{"formula": "niggliite (PtSn)", "case": "(0001) plane strained biaxially by +1.5%", "xc": "DFT-HSE06", "computed E_g [eV]": 0.0, "experiment": "unstrained PtSn (B8_1, P63/mmc): band gap 0 eV (a metal, no gap)"}
{"formula": "GeHgO3", "sg": "R-3c", "xc": "DFT (LDA)", "remark": "doubtful: it includes the strain energy of another functional's geometry", "ΔE_f [eV/atom]": -1.3}
{"formula": "AlGa3Ru4", "sg": "Im-3m", "xc": "PET-OMAD-S (machine-learned potential)", "bulk elastic modulus [GPa]": 207}
{"formula": "cubic perovskite BZO", "case": "uniaxial [001] strain of +1%", "xc": "DFT (LDA)", "ε_∞ (isotropic average)": 4.922, "n_∞ (orientational average)": 2.219, "optical anisotropy Δn (n_e − n_o)": -0.004, "experiment": "unstrained BaZrO3 (Pm-3m): electronic permittivity 4"}
{"formula": "Cd5S3Se2", "sg": "I-4m2", "case": "+2% uniaxial strain along [001]", "xc": "SevenNet-l3i5 (machine-learned potential)", "energy difference ΔE with respect to the unstrained lattice [meV per atom]": 0.863, "σ (uniaxial, tension positive) [GPa]": 0.520}
{"formula": "FrIBrCl", "sg": "R3m", "xc": "r2SCAN+D3(BJ)-ATM", "ε_∞ (isotropic average)": 3.397, "n_∞ (orientational average)": 1.843, "optical anisotropy Δn (n_e − n_o)": 0.511}
{"formula": "magnesiocoulsonite (MgO4V2)", "case": "uniaxial [001] strain of -0.8%", "xc": "rev-vdW-DF2+U", "remark": "not the ground state", "computed E_g [eV]": 0.0}
{"formula": "Al3As2GaN2", "sg": "P3m1", "xc": "r2SCAN+SOC", "ΔE_f [eV/atom]": -0.5}